Calculated properties

Within r2SCAN+rVV10, a surface Ga atom (bonded to 3 N, and to O of the adsorbate; 0.1 Å below the adsorbate-free surface's top heavy atom; one of 2 alike) beside reacted H2O2 (split into HO2 (on Ga) and H (on N)) on bare (10-10) face of GaN (coverage 1.01 per nm²) (remark: other products may be lower) is found to have a shortest Ga–N bond length of 1.84 angstrom, a longest Ga–N bond of 1.94 angstrom and a Ga–O(ads) bond length of 2.10 angstrom.